First-principles data

Within r2SCAN, CuNi$_5$Pt$_2$ in I4/mmm is found to have a plasma energy ħω_p of 5.62 eV, a Fermi velocity v$_F$ (rms) of 3.50 ×10⁵ m/s, a ρλ of 7.52 ×10⁻¹⁶ Ω m², a smallest principal plasma frequency of 5.13 eV, a largest principal plasma frequency of 5.85 eV and a resistivity × MFP along the best axis of 6.98 ×10⁻¹⁶ Ω m².

TaNb3C4 in Cmmm was studied in r2SCAN, where its plasma energy ħω_p equals 7.01 eV, its Fermi velocity v$_F$ (rms) equals 7.98 ×10⁵ m/s, its ρλ equals 8.19 ×10⁻¹⁶ Ω m², its smallest principal plasma frequency equals 6.73 eV, its largest principal plasma frequency equals 7.20 eV and its resistivity × MFP along the best axis equals 7.86 ×10⁻¹⁶ Ω m².

Co2NiPtAl4 in R-3m was studied in r2SCAN, where its plasma energy ħω_p equals 5.74 eV, its Fermi velocity v$_F$ (rms) equals 8.73 ×10⁵ m/s, its ρλ equals 13.4 ×10⁻¹⁶ Ω m², its smallest principal plasma frequency equals 5.54 eV, its largest principal plasma frequency equals 5.83 eV and its resistivity × MFP along the best axis equals 13.0 ×10⁻¹⁶ Ω m².

BPd$_2$Pt$_6$ in Fm$\bar{3}$m was studied in r2SCAN, where its plasma energy ħω_p equals 5.58 eV, its Fermi velocity v$_F$ (rms) equals 3.71 ×10⁵ m/s and its ρλ equals 6.90 ×10⁻¹⁶ Ω m².

Ag$_3$Gd$_3$GeSi$_2$ in P$\bar{6}$2m was studied in r2SCAN, where its plasma energy ħω_p equals 1.05 eV, its Fermi velocity v$_F$ (rms) equals 3.00 ×10⁵ m/s, its ρλ equals 150 ×10⁻¹⁶ Ω m², its smallest principal plasma frequency equals 0.78 eV, its largest principal plasma frequency equals 1.44 eV and its resistivity × MFP along the best axis equals 94.1 ×10⁻¹⁶ Ω m².

UCr6P4 in P-6m2 was studied in r2SCAN, where its plasma energy ħω_p equals 1.39 eV, its Fermi velocity v$_F$ (rms) equals 1.64 ×10⁵ m/s, its ρλ equals 45.9 ×10⁻¹⁶ Ω m², its smallest principal plasma frequency equals 0.98 eV, its largest principal plasma frequency equals 1.98 eV and its resistivity × MFP along the best axis equals 26.5 ×10⁻¹⁶ Ω m².

Within r2SCAN, Lu2CH2 in P-3m1 is found to have a plasma energy ħω_p of 1.90 eV, a Fermi velocity v$_F$ (rms) of 4.63 ×10⁵ m/s, a ρλ of 69.0 ×10⁻¹⁶ Ω m², a smallest principal plasma frequency of 1.77 eV, a largest principal plasma frequency of 2.14 eV and a resistivity × MFP along the best axis of 54.3 ×10⁻¹⁶ Ω m².

Within r2SCAN, Ag$_4$F$_5$Pd in I4/m is found to have a plasma energy ħω_p of 1.31 eV, a Fermi velocity v$_F$ (rms) of 2.66 ×10⁵ m/s, a ρλ of 89.0 ×10⁻¹⁶ Ω m², a smallest principal plasma frequency of 0.68 eV, a largest principal plasma frequency of 2.05 eV and a resistivity × MFP along the best axis of 37.0 ×10⁻¹⁶ Ω m².

Within r2SCAN, As$_2$HfSn in P$\bar{6}$m2 is found to have a plasma energy ħω_p of 2.63 eV, a Fermi velocity v$_F$ (rms) of 6.13 ×10⁵ m/s, a ρλ of 45.3 ×10⁻¹⁶ Ω m², a smallest principal plasma frequency of 0.95 eV, a largest principal plasma frequency of 3.15 eV and a resistivity × MFP along the best axis of 31.7 ×10⁻¹⁶ Ω m².

Within r2SCAN, B$_2$La$_5$N$_4$O$_2$ in C2/m is found to have a plasma energy ħω_p of 2.68 eV, a Fermi velocity v$_F$ (rms) of 4.38 ×10⁵ m/s, a ρλ of 31.2 ×10⁻¹⁶ Ω m², a smallest principal plasma frequency of 1.85 eV, a largest principal plasma frequency of 3.51 eV and a resistivity × MFP along the best axis of 19.4 ×10⁻¹⁶ Ω m².

Ag$_2$GePdSe$_4$ in I$\bar{4}$ was studied in r2SCAN+rVV10, where its plasma energy ħω_p equals 2.62 eV, its Fermi velocity v$_F$ (rms) equals 2.99 ×10⁵ m/s, its ρλ equals 23.8 ×10⁻¹⁶ Ω m², its smallest principal plasma frequency equals 2.61 eV, its largest principal plasma frequency equals 2.63 eV and its resistivity × MFP along the best axis equals 22.9 ×10⁻¹⁶ Ω m².

La2NiPt3In2 in P3m1 was studied in r2SCAN, where its plasma energy ħω_p equals 4.31 eV, its Fermi velocity v$_F$ (rms) equals 5.61 ×10⁵ m/s, its ρλ equals 16.1 ×10⁻¹⁶ Ω m², its smallest principal plasma frequency equals 3.04 eV, its largest principal plasma frequency equals 4.81 eV and its resistivity × MFP along the best axis equals 13.3 ×10⁻¹⁶ Ω m².

Within r2SCAN, Ag$_2$AlSc$_6$ in Immm is found to have a plasma energy ħω_p of 1.80 eV, a Fermi velocity v$_F$ (rms) of 1.86 ×10⁵ m/s, a ρλ of 31.4 ×10⁻¹⁶ Ω m², a smallest principal plasma frequency of 1.72 eV, a largest principal plasma frequency of 1.89 eV and a resistivity × MFP along the best axis of 30.5 ×10⁻¹⁶ Ω m².

Within r2SCAN, NbPtRuTa in Pmmm is found to have a plasma energy ħω_p of 7.04 eV, a Fermi velocity v$_F$ (rms) of 6.32 ×10⁵ m/s, a ρλ of 6.59 ×10⁻¹⁶ Ω m², a smallest principal plasma frequency of 6.81 eV, a largest principal plasma frequency of 7.26 eV and a resistivity × MFP along the best axis of 6.38 ×10⁻¹⁶ Ω m².

Within r2SCAN, GeNiSiZr$_2$ in C2/m is found to have a plasma energy ħω_p of 2.81 eV, a Fermi velocity v$_F$ (rms) of 2.63 ×10⁵ m/s, a ρλ of 19.6 ×10⁻¹⁶ Ω m², a smallest principal plasma frequency of 2.57 eV, a largest principal plasma frequency of 3.09 eV and a resistivity × MFP along the best axis of 17.4 ×10⁻¹⁶ Ω m².

Within r2SCAN, AuPd$_6$Zn$_2$ in P4$_2$/mnm is found to have a plasma energy ħω_p of 3.95 eV, a Fermi velocity v$_F$ (rms) of 3.90 ×10⁵ m/s, a ρλ of 17.2 ×10⁻¹⁶ Ω m², a smallest principal plasma frequency of 2.84 eV, a largest principal plasma frequency of 4.40 eV and a resistivity × MFP along the best axis of 15.0 ×10⁻¹⁶ Ω m².